Calculated properties

When B2HgO6Pb [R-3] is calculated with r2SCAN+rVV10, the density-of-states mass of the electrons is 0.40 mₑ, the electron mass in the lightest direction is 0.32 mₑ, the electron mass in the heaviest direction is 0.67 mₑ, the electrons' distance to the next band at their edge is 3.47 eV, the density-of-states mass of the holes is 4.50 mₑ and the hole mass in the lightest direction is 1.40 mₑ. We ran GGA-PBE on Th2Zn [I4/mcm] and found that its density is 10.84 g/cm³, its energy above competing phases is -8 meV/atom, its cohesive energy is 4.71 eV/atom and its states at Fermi level is 1.12 per eV per atom. When a (111)-oriented surface of AcCaGePt [Amm2] is calculated with r²SCAN, the surface energy is 0.78 J/m2. We ran r2SCAN+rVV10 on the (211) surface of CsNbO3 [I4/mmm] (remark: perhaps lowered by a distortion) and found that its surface energy is 0.41 J/m2.